DFT results

* intermetallic Fe2PtNi (space group Pmmm, no. 47): EAM (force field) (remark: without LO-TO splitting) highest Γ-point phonon frequency 280 cm-1
* wurtzite AlSb (space group P63mc), -2.25% uniaxial strain along [0001]: RPBE+D3 lowest zone-centre optic mode frequency (negative when imaginary) 42.92 cm-1
* PdAg3 (space group P-6m2): GGA-PBEsol bulk elastic modulus 136 GPa
* Ga2PAs (space group P3m1, no. 156), +0.8% biaxial strain in the (0001) plane: GFN1-xTB (tight binding) lowest zone-centre optic mode frequency (negative when imaginary) 58.86 cm-1